Calculated properties

- dried amorphous SiO2, with strained, exposed Si and 1.4 free OH per nm², Cl atom (in Cl5Ta; bonded to Ta; Cl-Ta 2.32 Å; one of 3 alike) of reacted TaCl5 (inserted into a surface Si-O bond), coverage 0.69 per nm²: HSE06 ΔSCF on r2SCAN+rVV10 geometries (remark: not checked against measurements; one small patch, and a learned potential made the glass; the surface is metastable, as it has a lower form; other products may be lower) Cl 2p3/2 BE shift from the 5-atom average of Cl bonded to Ta in gas-phase TaCl₅ -1.51 eV
- clean Cu(110), Cl atom (bonded to 2 Cu of the surface) of the adsorbed product of the step SiH2Cl2 → SiH2Cl* + Cl*, coverage 0.93 × 10¹⁴ cm⁻²: RPBE ΔSCF on r2SCAN+rVV10 geometries (remark: not checked against measurements; the product may have lower forms) Cl 2p3/2 BE shift (after adding the work function of the surface without adsorbates, reference: Cl attached to Si in SiH₂Cl₂ vapor) -4.02 eV
- hydroxylated (001) face of anatase-phase TiO₂ bearing 4.7 terminal OH groups per square nanometer, Cl atom (in Cl5Si2; bonded to Si; one of 5 alike) of the adsorbed product of the step O-H* + Si2Cl6 → O-Si(SiCl3)Cl2* + HCl (SiCl3 = trichlorosilyl), coverage 0.78 × 10¹⁴ cm⁻²: PBEsol ΔSCF on r2SCAN+rVV10 geometries (remark: not checked against measurements; the real surface's full reconstruction is left out; the product may have lower forms) Cl 2p3/2 binding energy minus that of Cl bonded to Si in gaseous Si₂Cl₆ -1.16 eV
- bare θ-TaN(0001), ending in Ta, Cl atom (bonded to 3 Ta of the surface) of reacted MoO2Cl2 (split into ClMo (on Ta), 2 × O (on Ta) and Cl (on Ta)), coverage 1.12 per nm²: RPBE ΔSCF on r2SCAN+rVV10 geometries (remark: not checked against measurements; the surface is metastable, as it has a lower form; other products may be lower) Cl 2p3/2 BE shift (after adding the work function of the surface without adsorbates, reference: Cl attached to Mo in MoO₂Cl₂ vapor) -1.35 eV
- clean monoclinic HfO₂(-111) slab, Cl atom (in Cl2Si; bonded to Si) of the adsorbed product of the step SiCl3* → SiCl2* + Cl* (earlier: Si2Cl6 dissociates at its bond to SiCl3; SiCl3 = trichlorosilyl), coverage 0.76 × 10¹⁴ cm⁻²: HSE06 ΔSCF on r2SCAN+rVV10 geometries (remark: not checked against measurements; the product may have lower forms) Cl 2p3/2 binding energy minus that of Cl bonded to Si in gaseous Si₂Cl₆ -1.14 eV
- bare a-Al₂O₃ surface, Cl atom (bonded to Al, and to Al of the surface; Cl-Al 2.61 Å, Cl-surface Al 2.18 Å) of intact adsorbed AlCl3, coverage 0.90 × 10¹⁴ cm⁻²: PBEsol ΔSCF on r2SCAN+rVV10 geometries (remark: not checked against measurements; one small patch, and a learned potential made the glass; partly dissociated, with a bond stretched by over 18%; a bond of the surface opens) Cl 2p3/2 binding energy minus that of Cl bonded to Al in gaseous AlCl₃ -0.97 eV
- bare β-Ga2O3(010), Cl atom (bonded to Ga of the surface) of reacted AlCl3 (split into AlCl2 (on Ga and O) and Cl (on Ga)), coverage 0.73 per nm²: PBEsol ΔSCF on r2SCAN+rVV10 geometries (remark: not checked against measurements; the surface is metastable, as it has a lower form; other products may be lower) Cl 2p3/2 binding energy minus that of Cl bonded to Al in gaseous AlCl₃ -2.15 eV
- clean Ta(110), Cl atom (bonded to Hf, and to Ta of the surface; one of 2 alike) of intact adsorbed HfCl4, coverage 0.81 × 10¹⁴ cm⁻²: PBEsol ΔSCF on r2SCAN+rVV10 geometries (remark: not checked against measurements; partly dissociated, with a bond stretched by over 18%) Cl 2p3/2 BE shift (after adding the work function of the surface without adsorbates, reference: Cl attached to Hf in HfCl₄ vapor) -1.90 eV
- clean Al(111), Cl atom (in BCl2; bonded to B) of the adsorbed product of the step BCl3 → BCl2* + Cl*, coverage 0.91 × 10¹⁴ cm⁻²: r2SCAN ΔSCF on r2SCAN+rVV10 geometries (remark: not checked against measurements; the product may have lower forms) Cl 2p3/2 BE shift (after adding the work function of the surface without adsorbates, reference: Cl attached to B in BCl₃ vapor) -3.90 eV, Cl 2p3/2 BE shift, initial-state part (adsorbate-free surface WF added, reference: Cl bonded to B in gas-phase BCl₃) -1.01 eV, electronic relaxation part of the work-function-corrected chlorine 2p3/2 XPS shift vs. Cl attached to B in BCl₃ vapour (Φ of the adsorbate-free surface added) -2.89 eV
- OH/H-terminated Ge(100)-(2×1) (one of each per dimer, all OH on the same side of the dimer row), Cl atom (no bond to the surface; accepting an H bond from O) of reacted Cl2 (split into Cl (on Ge) and Cl (with no bond to the surface)), coverage 0.78 × 10¹⁴ cm⁻²: r2SCAN ΔSCF on r2SCAN+rVV10 geometries (remark: not checked against measurements; other products may be lower) Cl 2p3/2 BE shift (reference: Cl attached to Cl in Cl₂ vapor) -6.13 eV, initial-state contribution to the Cl 2p3/2 core-level shift relative to Cl bonded to Cl in gas-phase Cl₂ -3.18 eV, core-hole relaxation part of ΔE_B(Cl 2p3/2) w.r.t. Cl bound to a neighbouring Cl in gas-phase Cl₂ -2.95 eV
- Si0.5Ge0.5(100)-(2×1), with one Cl on each dimer atom, Cl atom (in CH3AlCl; bonded to Al) of reacted AlMe2Cl (split into CH3AlCl2 (with Cl from the slab, on Cl) and CH3 (on Si)), coverage 0.82 per nm²: r2SCAN ΔSCF on r2SCAN+rVV10 geometries (remark: not checked against measurements; one random arrangement of the alloy; other products may be lower) Cl 2p3/2 BE shift from gas-phase Al(CH3)2Cl Cl bonded to Al -1.13 eV, initial-state part of the Cl 2p3/2 shift (relative to Cl bonded to Al in gaseous AlMe2Cl) 0.21 eV, final-state (screening) part of the Cl 2p3/2 shift (relative to Cl bonded to Al in gaseous AlMe2Cl) -1.34 eV
- clean Pd(111), Cl atom (bonded to 3 Pd of the surface) of the adsorbed product of the step WCl5 → WCl4* + Cl*, coverage 0.95 × 10¹⁴ cm⁻²: PBEsol ΔSCF on r2SCAN+rVV10 geometries (remark: not checked against measurements; the product may have lower forms) Cl 2p3/2 BE shift (after adding the work function of the surface without adsorbates, reference: Cl attached to H in HCl vapor) -3.88 eV
- clean Rh(111), Cl atom (bonded to Si) of intact adsorbed SiMeCl3, coverage 1.01 × 10¹⁴ cm⁻²: RPBE ΔSCF on r2SCAN+rVV10 geometries (remark: not checked against measurements; at best metastable, as a reacted form is lower; the hole is probably overscreened in this small cell; a charge-transfer final state, so the main line may lie higher) core-level Cl 2p3/2 binding-energy shift (relative to Cl bonded to Si in gaseous SiMeCl3, after adding the adsorbate-free surface's work function) -0.74 eV
- am-InGaZnO₄ with a surface OH concentration of 6.9 per nm², Cl atom (in Cl4Ta; bonded to Ta) of reacted TaCl5 (split into Cl4Ta (on In and O) and Cl (on Ga)), coverage 0.86 × 10¹⁴ cm⁻²: r2SCAN ΔSCF on r2SCAN+rVV10 geometries (remark: not checked against measurements; one small patch, and a learned potential made the glass; the surface is metastable, as it has a lower form; other products may be lower) Cl 2p3/2 BE shift from the 5-atom average of Cl bonded to Ta in gas-phase TaCl₅ -3.00 eV, ΔE_IS(Cl 2p3/2) relative to Cl bonded to Ta in gaseous TaCl₅, averaged over 5 such Cl atoms -2.09 eV, screening contribution to the Cl 2p3/2 CLS with respect to Cl bonded to Ta in TaCl₅(g), averaged over 5 such reference atoms -0.91 eV
- clean Pt(111), Cl atom (bonded to 3 Pt of the surface) of the adsorbed product of the step SiCl4 → SiCl3* + Cl*, coverage 0.94 × 10¹⁴ cm⁻²: r2SCAN ΔSCF on r2SCAN+rVV10 geometries (remark: not checked against measurements; the program warned about the relaxation's electronic state; the product may have lower forms) Cl 2p3/2 BE shift (after adding the work function of the surface without adsorbates, reference: Cl attached to Si in SiCl₄ vapor) -2.51 eV, Cl 2p3/2 BE shift, initial-state part (adsorbate-free surface WF added, reference: Cl bonded to Si in gas-phase SiCl₄) 1.30 eV, electronic relaxation part of the work-function-corrected chlorine 2p3/2 XPS shift vs. Cl attached to Si in SiCl₄ vapour (Φ of the adsorbate-free surface added) -3.81 eV
- hydroxylated hexagonal La₂O₃(0001) (10.0 OH/nm²), Cl atom (in CH3AlCl; bonded to Al, and to La of the surface; accepting 2 H bonds from O) of the adsorbed product of the step O-H* + AlMe2Cl → O-AlMeCl* + CH4, coverage 0.83 × 10¹⁴ cm⁻²: PBEsol ΔSCF on r2SCAN+rVV10 geometries (remark: not checked against measurements; one of several forms of this termination; the surface is metastable, as it has a lower form; the product may have lower forms; a little less sure, as it converged slowly) Cl 2p3/2 BE shift from gas-phase Al(CH3)2Cl Cl bonded to Al -2.40 eV
- clean monoclinic ZrO₂(-111) slab, Cl atom (in Cl3Si; bonded to Si, and to Zr of the surface; Cl-Si 2.13 Å, Cl-surface Zr 3.11 Å) of the adsorbed product of the step SiCl3* → SiCl2* + Cl* (earlier: Si2Cl6 dissociates at its bond to SiCl3; SiCl3 = trichlorosilyl), coverage 0.75 × 10¹⁴ cm⁻²: PBEsol ΔSCF on r2SCAN+rVV10 geometries (remark: not checked against measurements; the product may have lower forms) Cl 2p3/2 binding energy minus that of Cl bonded to Si in gaseous Si₂Cl₆ -2.63 eV
- clean W(110), Cl atom (bonded to 3 W of the surface; one of 4 alike) of reacted SnCl4 (split into Sn (on W) and 4 × Cl (on W)), coverage 0.88 × 10¹⁴ cm⁻²: PBEsol ΔSCF on r2SCAN+rVV10 geometries (remark: not checked against measurements; other products may be lower) Cl 2p3/2 BE shift (after adding the work function of the surface without adsorbates, reference: Cl attached to Sn in SnCl₄ vapor) -1.71 eV